Computed values

At the r2SCAN+rVV10 level, the reaction Ge-Ge + NH3 → Ge-NH2 + H-Ge of one molecule with one Ge-Ge bond in amorphous GeSe (at one 2.47 Å bond picked as typical, with the attacked Ge bonded to 2 Se and 2 Ge, and the leaving Ge to 2 Se and 2 Ge at angles of 91°, 102° and 151° to the bond, before the molecule comes) (remark: a learned potential made the glass) shows a Bader charge on the attacked Ge atom of 0.53 e and a Bader charge q(Ge) of the leaving atom of 0.52 e.